Calculated properties

Task: estimate the r2SCAN+D3(BJ)-ATM result for a phosphorus-on-oxygen substitution (P_O) (4-fold site) in La4Ti3O12 in R-3 (1 in 24) (remark: doubtful: it includes the strain energy of another functional's geometry).
Answer: substitution energy 6.96 eV

Task: estimate the N12-SX result for a sheet of Hf2Zr3Se10 in C2/m (2 layers).
Answer: calculated band gap 1.17 eV

Task: estimate the hybrid DFT (HSE06) result for the (11-20) facet of strontium zinc oxide (SrZnO2) in R-3m (5.7 Å film).
Answer: mean distance to the nearest neighbour 1.916 Å, distance between the film's outermost nuclei 3.692 Å and shortest distance between two atoms 1.747 Å

Q: What does DFT (r2SCAN) give for Ti substituting for Sc in ScCuGa2 in P4/mmm (1 in 8)?
A: The density of states within about 0.4 eV of the Fermi level is 0.452 states/eV per atom.

Task: estimate the DFT (PBEsol) result for Si substituting for Ga in Mg3Ru3Ga2B in P31m (1 in 6).
Answer: substitution energy -0.40 eV

Task: estimate the HISS+SOC result for Y2Sb(100) in I4/mmm (6.6 Å film).
Answer: density of states within about 0.2 eV of the Fermi level 0.845 states/eV per atom

Q: What does rVV10 give for a two-dimensional structure of Sn2HfF8 in C2/m (1 layer)?
A: The mean electron mass is 0.88 m_e.

Q: What does hybrid DFT (HSE06) give for NbCr(110) in Pm-3m (6.5 Å film)?
A: The work function is 4.36 eV.

Q: What does DFT (r2SCAN) give for Rb3RhClF5 in Cm (remark: doubtful: the cell and its end members may not have kept one structure)?
A: The energy of mixing from Rb3RhCl6 and Rb3RhF6 in the P-3m1 structure is 4.321 meV/atom.

Q: What does PET-OMAD-S (machine-learned potential) give for Na6LaLuAs4 in C2/m?
A: The volume is 22.7 Å³/atom.

Q: What does hybrid DFT (HSE06) give for Sr2CaPbSe4 in P2/m?
A: The volume is 29.4 Å³/atom.

Q: What does hybrid DFT (HSE06) give for Mg4Zn3 in P6/mmm?
A: The density of states within about 0.4 eV of the Fermi level is 0.273 states/eV per atom.

Q: What does DFT (r2SCAN) give for Te substituting for Ta in ZnTa2O6 in P42/mnm (1 in 8) (remark: doubtful)?
A: The net spin moment of the cell is 0.334 μB and the largest spin moment on one atom is 0.069 μB.

Task: estimate the PET-MAD-S 1.6 (machine-learned potential) result for LiBaInCl6(11-20) in P312 (13.1 Å film).
Answer: surface energy 0.20 J/m2

Q: What does r2SCAN+D3(BJ) give for a neutral Se vacancy (site 4 of 4) in Hf3ZrS2Se6 in P1 (36-atom cell, from the pure elements)?
A: The defect formation energy is 3.54 eV.

Q: What does r2SCAN+SOC give for AuCu2(110) in I4/mmm (10.8 Å film) (remark: doubtful: it includes the strain energy of another functional's geometry)?
A: The surface energy is 1.25 J/m2.

Q: What does TM give for D03-ordered triiron aluminide?
A: The density of states within about 0.4 eV of the Fermi level is 0.938 states/eV per atom, the spin polarisation near the Fermi level is -45.16 % and the largest spin moment on one atom is 2.381 μB.
Experiment gives it an ordered moment of 1.46 μB (D03, for Fe, Fe1 site).

Task: estimate the r2SCAN+SOC result for the (101) surface of MoPt in P4/mmm (4.5 Å film).
Answer: surface energy 2.21 J/m2

Task: estimate the SOGGA result for a neutral strontium monovacancy (V_Sr) in Sr2Pd4Ge3Si in P-4m2 (30-atom cell, from the pure elements) (remark: doubtful: it includes the strain energy of another functional's geometry).
Answer: defect formation energy 4.03 eV

Task: estimate the HISS result for a neutral Ni vacancy in TiPdNiAl in F-43m (32-atom cell).
Answer: density of states within about 0.4 eV of the Fermi level 0.523 states/eV per atom

Q: What does hybrid DFT (HSE06) give for an iron-on-platinum substitution (Fe_Pt) (site 1 of 4) in CoPt4Ni3Si8 in Pm (1 in 8) (remark: doubtful: it includes the strain energy of another functional's geometry)?
A: The substitution energy is 1.97 eV.

Task: estimate the r2SCAN+D3(BJ) result for Ti2ZrS3Se3 in R3.
Answer: energy of formation -1.52 eV/atom

Q: What does hybrid DFT (HSE06) give for a scandium-on-yttrium substitution (Sc_Y) in Y3MnAl3Si2 in P-62m (1 in 9) (remark: not the ground state)?
A: The density of states within about 0.4 eV of the Fermi level is 0.350 states/eV per atom, the spin polarisation near the Fermi level is 1.45 %, the net spin moment of the cell is 10.19 μB and the largest spin moment on one atom is 3.835 μB.

Q: What does PET-OMAD-S (machine-learned potential) give for VPdS2(11-20) in P-6m2 (9.2 Å film)?
A: The surface energy is 1.21 J/m2.

Q: What does PET-OMat-S (machine-learned potential) give for a zinc-on-aluminum substitution (Zn_Al) in SrNi3Al2 in P6/mmm (1 in 12)?
A: The substitution energy is 0.57 eV.

Task: estimate the DFT (r2SCAN) result for Ta3Nb5N8 in P-6m2.
Answer: density of states within about 0.4 eV of the Fermi level 0.181 states/eV per atom

Task: estimate the r2SCAN+D3(BJ) result for a two-dimensional structure of HfZrTi2S8 in C2/m (1 layer).
Answer: hole mass (harmonic mean over directions) 0.218 m_e

Q: What does PBEsol+DMFT give for neutral hydrogen at an interstitial site (H_i) in manganese disulfide (MnS2) in Pm (24-atom cell)?
A: The largest lasting moment of a d shell in the paramagnet is 2.808 μB and the largest instantaneous moment of a d shell is 3.107 μB.

Task: estimate the SevenNet-l3i5 (machine-learned potential) result for LuCuCoAsP in C2221 (remark: doubtful: it relaxed to a cell whose proportions differ from the given one's by over 8%).
Answer: energy of formation -0.65 eV/atom

Task: estimate the HSE06+D3(BJ) result for a sheet of Bi2PoSe2 in R3m (1 layer).
Answer: mean electron mass 0.09 m_e

Task: estimate the MACE-MPA-0 (machine-learned potential) result for an yttrium-on-lanthanum substitution (Y_La) in La2ScIr4Ga3 in C222 (1 in 6).
Answer: substitution energy 0.13 eV

Q: What does TASK give for a bismuth-on-titanium substitution (Bi_Ti) in a sheet of titanium(IV) sulfide (TiS2) (1 in 12)?
A: The work function is 6.36 eV.